Computed values

Crystal  Space group  System  Method  Remark  Result
Si (elemental silicon)  -  Al-C pair (Al_{Si}–C_{i}), charge 0, C2v symmetry, local vibrational mode: the highest of 3  r²SCAN  -  isotope shift of the harmonic wavenumber (¹³C in place of ¹²C at the defect's C) -30.9 cm-1
β-trisilicon tetranitride  -  Hf-Mg pair (Hf_{Si}–Mg_{Si}), charge 0, C1 symmetry, local vibrational mode: the highest of 4, mostly of atoms other than the defect's Mg  r²SCAN  -  isotope shift of the harmonic wavenumber (¹⁵N in place of ¹⁴N at an N 1.90 Å from the defect's Mg) -25.1 cm-1
GaN (gallium(III) nitride)  -  Si-H pair (Si_{Ga}–H_{i}), charge 0, Cs symmetry, local vibrational mode: the 4th highest of 11  r²SCAN  may lie within the host's longitudinal optical band  isotope shift of the harmonic wavenumber (³⁰Si in place of ²⁸Si at the defect's Si) -4.9 cm-1; isotope shift of the harmonic wavenumber (¹⁵N in place of ¹⁴N at an N 1.82 Å from the defect's Si) -5.7 cm-1
HfO2 (hafnium dioxide)  Pca21  C-Sc pair (C_{O}–Sc_{Hf}), charge -1, at a 3-fold site of O, C1 symmetry, local vibrational mode: the only one  r²SCAN  its lab check passed, but had no case like this; the structure may be metastable in r2SCAN; may lie within the host's longitudinal optical band  isotope shift of the harmonic wavenumber (¹⁸O in place of ¹⁶O at an O 1.55 Å from the defect's C) -5.2 cm-1
alpha-quartz silicon dioxide  -  F-H pair (F_{O}–H_{i}), charge 0, C1 symmetry, local vibrational mode: the 2nd highest of 4, a bend or wag of H across its bond to Si, in a phonon gap  r²SCAN  its lab check passed, but had no case like this  isotope shift of the harmonic wavenumber (³⁰Si in place of ²⁸Si at a Si 1.44 Å from the defect's H) -2.6 cm-1
α-Al2O3  R-3c  C on Al's site next to interstitial H, charge +2, C1 symmetry, local vibrational mode: the 3rd highest of 6  r²SCAN  its lab check passed, but had no case like this; may depend on the cell's size and k-points  isotope shift of the harmonic wavenumber (¹³C in place of ¹²C at the defect's C) -42.4 cm-1; isotope shift of the harmonic wavenumber (¹⁸O in place of ¹⁶O at an O 1.29 Å from the defect's C) -12.1 cm-1
monoclinic zirconium oxide  -  Mg-H pair (Mg_{Zr}–H_{i}), charge -1, C1 symmetry, local vibrational mode: the 2nd highest of 2, a bend or wag of H across its bond to O  r²SCAN  -  isotope shift of the harmonic wavenumber (D in place of the defect's H) -307.0 cm-1; harmonic H/D wavenumber ratio (D in place of the defect's H) 1.377
4H-carborundum  P63mc  Sc-H pair (Sc_{Si}–H_{i}), 4H polytype, charge -2, Cs symmetry, local vibrational mode: the highest of 3, mainly a stretch of Sc-H  r²SCAN  -  isotope shift of the harmonic wavenumber (D in place of the defect's H) -479.2 cm-1; harmonic H/D wavenumber ratio (D in place of the defect's H) 1.395